DFT results

[ωB97M-V//ωB97X-D3(BJ)] gas-phase dissociative electron attachment e⁻ + GeCl2(NMe2) → GeCl2 + NMe2⁻ (remark: not checked against measurements): thermodynamic threshold (T = 0 K) = 0.68 eV
[PBE0-D3(BJ)//ωB97X-D3(BJ)] gaseous P(SiH3)3, name: tris(silyl)phosphine (remark: not checked against measurements; the ion is at best metastable): EA_adiab = 0.02 eV, anion VDE = 1.54 eV
[PBEsol ΔSCF on r2SCAN+rVV10 geometries] monoclinic ZrO₂(1̄11) hydroxylated to 4.5 bridged OH groups/nm², surface Zr atom (bonded to 6 O, and to O of the adsorbate; 1.3 Å below the adsorbate-free surface's top heavy atom) beside reacted H2O2 (split into HO2 (on Zr) and H (on O)), coverage = 0.75/nm2 (remark: its lab check passed, but had no case like this; its calibration, in a metal, may not carry over; other products may be lower; less sure for a transition metal in a compound): Zr 3d5/2 BE (vs. E_vac of the adsorbate-free surface, one-point calibration to experiment) = 186.20 eV
[r2SCAN+rVV10] a 6-atom Ag cluster on bare wurtzite ZnO(10-10), lowest heaped or upright form: shortest Ag-Ag distance in the cluster = 2.65 Å, minimum distance to surface O atoms = 2.41 Å, Σq_Bader over the cluster atoms = 0.44 e, net spin magnetisation of the cluster by Hirshfeld partitioning = 0.0 μB, cluster–support adhesion energy, E_adh (gas-phase cluster fixed in the adsorbed geometry as reference, positive for binding) = 4.65 eV
[B3LYP-D4/C-PCM] intermediate in the aqueous cleavage of the Si-O bond of Si(OSiH3)2F-OSiH3 (a cluster model of SiO2) by water (helped by HF), 3 further explicit waters, etchant at 1 mol/L, associative path; at this point: adduct: Si-O bond distance (bond to the leaving group) = 1.671 Å
[r2SCAN-D4//ωB97X-D3(BJ)] post-abstraction complex for RuOF₄ + SiH₃ → RuOF₃ + SiH₃F (gas phase), 2S+1 = 2 (remark: not checked against measurements): enthalpy at 298 K with respect to the infinitely separated reactants = -330.6 kJ/mol
[DFT (r2SCAN)] wurtzite-structure ZnO with 25% of its cation sites occupied by Ca, (0001) layer biaxially strained by 0%, one Zn₃₆Ca₁₂O₄₈ quasirandom cell, no configurational averaging (remark: not checked against measurements): thickness-extensional coupling factor squared, k_t² = 19.7 %
[BEEF-vdW on rev-vdW-DF2 geometries] Al₂O₃(0001) (α phase, clean surface), ordered monolayer of the carboxylic acid C13H10O2 (R-COOH → RCOO* + H*, R = biphenyl-4-yl, H* on a surface anion), molecules packed at 3.41 per nm², 2 to a cell (remark: this kind of calculation missed its lab check; such changes were mostly too negative): work function shift relative to the uncoated surface, from the vacuum potential step in the absence of band bending = -1.26 eV